First-principles data

| compound | system | functional | remark | isotropic ⁶⁷Zn hyperfine coupling constant [MHz] | smallest-magnitude ⁶⁷Zn A-tensor principal component [MHz] | ⁶⁷Zn hyperfine coupling A_yy (intermediate-magnitude principal value) [MHz] | largest-magnitude ⁶⁷Zn A-tensor principal component [MHz] |
|---|---|---|---|---|---|---|---|
| amorphous In-Zn oxide (In:Zn = 1:3) | Zn atom (neighbours O at 1.91, 1.92 and 2.00 Å; nearest metal Zn at 3.00 Å; 2.01 Å from the defect) at an O vacancy (charge +1; the missing O was bonded to 1 In and 3 Zn; nearest metals Zn at 1.9 Å, Zn at 2.0 Å, Zn at 2.4 Å, In at 2.6 Å and Zn at 3.1 Å) | LAK on r2SCAN geometries | not checked against measurements; a learned potential made the glass; it may ionize in a larger cell; the isotropic part lacks core polarization; this form is never the stable one in HSE06 | 129 | 120 | 123 | 144 |